DFT results

r2SCAN predicts that Hf1 In2 Pd1 (space group P4/mmm) has a minimum Pd–In interatomic distance of 2.82 Å and a minimum Hf–In interatomic distance of 3.09 Å.
r2SCAN gives Na2AgZnF8 (space group P-1) a minimum Zn–F interatomic distance of 1.83 Å, a minimum Ag–F interatomic distance of 1.92 Å and a minimum Na–F interatomic distance of 2.23 Å.
r2SCAN gives MgRh2Al3 (space group Cmcm) a minimum Rh–Al interatomic distance of 2.51 Å and a minimum Mg–Rh interatomic distance of 2.74 Å.
r2SCAN predicts that Sc3 Se1 (space group I-4) has a minimum Sc–Se interatomic distance of 2.77 Å.
r2SCAN+rVV10 predicts that Rb2 S4 Sn1 U1 (space group P2/m) has a minimum U–S interatomic distance of 2.67 Å, a minimum Sn–S interatomic distance of 2.89 Å and a minimum Rb–S interatomic distance of 3.25 Å.
r2SCAN gives In2 Mn1 Pd5 (space group Fmmm) a minimum Pd–In interatomic distance of 2.76 Å, a minimum Mn–Pd interatomic distance of 2.78 Å and a nearest-neighbour Pd–Pd distance of 2.78 Å.
r2SCAN predicts that K2 S4 Sc1 U1 (space group P2/m) has a minimum Sc–S interatomic distance of 2.65 Å, a minimum U–S interatomic distance of 2.79 Å and a minimum K–S interatomic distance of 3.12 Å.
r2SCAN+U predicts that F8 Hg2 Mn1 (space group C2/m) has a minimum Mn–F interatomic distance of 1.79 Å and a minimum Hg–F interatomic distance of 2.24 Å.
r2SCAN gives Al1 Hf1 Sc2 (space group P4/mmm) a minimum Sc–Al interatomic distance of 2.97 Å and a minimum Sc–Hf interatomic distance of 3.17 Å.
r2SCAN predicts that Cs1 N2 P1 (space group C2/c) has a minimum P–N interatomic distance of 1.66 Å and a minimum Cs–N interatomic distance of 3.29 Å.
r2SCAN+rVV10 predicts that F6 H1 Ru1 (space group P-1) has a minimum H–F interatomic distance of 1.14 Å and a minimum Ru–F interatomic distance of 1.84 Å.
r2SCAN+rVV10 gives Li1 Pa1 S4 Y1 (space group Imma) a minimum Li–S interatomic distance of 2.55 Å, a minimum Pa–S interatomic distance of 2.72 Å and a minimum Y–S interatomic distance of 2.73 Å.
r2SCAN predicts that Mg1 Mn3 Pt12 (space group P4/mmm) has a minimum Mn–Pt interatomic distance of 2.76 Å, a nearest-neighbour Pt–Pt distance of 2.76 Å and a minimum Mg–Pt interatomic distance of 2.77 Å.
r2SCAN+rVV10 predicts that As2 La6 P1 Sb3 (space group C2/m) has a minimum La–P interatomic distance of 3.07 Å, a minimum La–As interatomic distance of 3.10 Å and a minimum La–Sb interatomic distance of 3.23 Å.
r2SCAN+U gives Fe1 Mg3 O6 (space group R-3) a minimum Fe–O interatomic distance of 1.84 Å and a minimum Mg–O interatomic distance of 2.04 Å.
r2SCAN gives Tl (space group Im-3m) a nearest-neighbour Tl–Tl distance of 3.39 Å.